At the r²SCAN level, the Pd_Al defect in chalcopyrite CuAlSe2 (1 in every 10 substituted) shows an energy of substitution of 2.79 eV.
According to PET-OMat-S (machine-learned potential), a neutral La-on-Cu antisite in LaCuO3 in R-3c (40-atom cell, from the pure elements) has a defect formation energy of -3.64 eV.
At the SevenNet-l3i5 (machine-learned potential) level, VPd6CuAu in #8 shows a bulk modulus of 162 GPa.
According to GGA-PBEsol, K2YO6I in Fm-3m has a cell volume per atom of 13.9 A^3/atom.
According to r²SCAN, the (001) face of Ag2SeO4 in #70 (d_slab = 15.7 Å) has a calculated direct band gap of 1.082 eV.
At the rVV10 level, CaSb2O4 in #12 shows a cell volume per atom of 16.9 A^3/atom.
At the GGA-PBEsol level, As substituting for P in SrPdP in P63/mmc (1 in 8) shows an energy of substitution of 0.23 eV.
According to r²SCAN, MgLa3Al in #63 has a ΔEf of -0.20 eV/atom.
At the r2SCAN+rVV10 level, the (10-10) surface of PtNi3 in R-3m (6.0 Å film) shows an electronic DOS in a window of about ±0.2 eV centered on the Fermi energy of 0.854 states/eV per atom, a spin polarization ratio near the Fermi energy of -59.79 % and a maximum atom-resolved spin moment of 1.090 μB.
According to r²SCAN, the (100) face of matlockite-type GdOCl (d_slab = 5.8 Å) has a surface energy σ of 0.96 J/m2.
At the HSE level, the (110) surface of V2Ir3Al in P4/mmm (3.9 Å film) shows a WF of 4.91 eV.
At the optB88-vdW level, Sc5ZrIn4 in #123 (remark: doubtful: it includes the strain energy of another functional's geometry) shows a ΔEf of -0.37 eV/atom.
At the MACE-MPA-0 (machine-learned potential) level, Cu2PdCo4Ni in P4/mmm shows a cell volume per atom of 11.8 A^3/atom.
At the HSE level, TiCu2Ag2Al in Amm2 (remark: doubtful: it includes the strain energy of another functional's geometry) shows a ΔEf of -0.06 eV/atom.
At the M06 level, ZnCdGaNO2 in #4 shows a calculated bandgap energy of 2.47 eV.
According to r2SCAN+D3(BJ), a nanosheet of Hf3S3Se2Te in #146 (2-layer) has a cleavage energy Ecl of 0.33 J/m2.
At the HSE level, the F_O defect in La5Sn3O in #69 (1 in every 4 substituted) shows an electronic DOS in a window of about ±0.4 eV centered on the Fermi energy of 0.645 states/eV per atom.
According to N12, the (001) surface of GdNbO4 in I41/a (8.3 Å film) has a net spin moment of 1.17 Bohr magnetons per atom.
According to HISS, the (100) face of BaRuIrGe2 in #119 (d_slab = 17.1 Å) has a WF of 3.77 eV.
According to HSE, the Ru_Ga defect in chalcopyrite AgGaSe2 (1 in every 10 substituted) (remark: doubtful: it includes the strain energy of another functional's geometry) has an energy of substitution of 2.77 eV.
At the HSE level, the (100) face of Hf2Zr2VN5 in #12 (d_slab = 13.7 Å) shows a net spin moment of 0.18 Bohr magnetons per atom.
According to HSE, the (110) face of Hf2Zr2NbN5 in #107 (d_slab = 4.5 Å) has an electronic DOS in a window of about ±0.2 eV centered on the Fermi energy of 0.368 states/eV per atom.
At the GGA-PBEsol level, the (10-10) surface of LaIrAl in P-62m (12.2 Å film) shows a surface energy σ of 1.26 J/m2.
According to MACE-MPA-0+D3(BJ) (machine-learned potential), Li4Nb4S7O in #8 has a cell volume per atom of 14.6 A^3/atom.
According to r2SCAN+D4+SOC, a neutral Ag-on-Al antisite (site 4 of 4) in AgGa2Al5 in C2/m (32-atom cell) has an electronic DOS in a window of about ±0.4 eV centered on the Fermi energy of 0.329 states/eV per atom.
According to GGA-PBEsol, the (001) surface of KCuS in Pnma (9.3 Å film) has an EA of 2.48 eV.
According to DFT-LDA, the neutral P_Cu defect in YCu4P2 in #136 (28-atom supercell) has an electronic DOS in a window of about ±0.4 eV centered on the Fermi energy of 0.259 states/eV per atom.
According to GGA-PBEsol, the (001) surface of LuPO4 in I41/a (13.7 Å film) has a surface energy σ of 0.80 J/m2.
At the r2SCAN+SOC level, TaRhP in #62 shows an electronic DOS in a window of about ±0.4 eV centered on the Fermi energy of 0.541 states/eV per atom.
At the GGA-PBEsol level, Pt4GaSn in #123 (remark: without LO-TO splitting) shows a highest Γ-point phonon frequency of 247 1/cm.
At the r2SCAN+SOC level, the (100) face of TaNb2Mo5 in #139 (d_slab = 6.7 Å) shows a WF of 4.66 eV.
At the BLYP level, a neutral Ga-on-Mg antisite (site 4 of 5) in Mg14GaSn in P4/mmm (32-atom cell) shows an electronic DOS in a window of about ±0.4 eV centered on the Fermi energy of 0.426 states/eV per atom.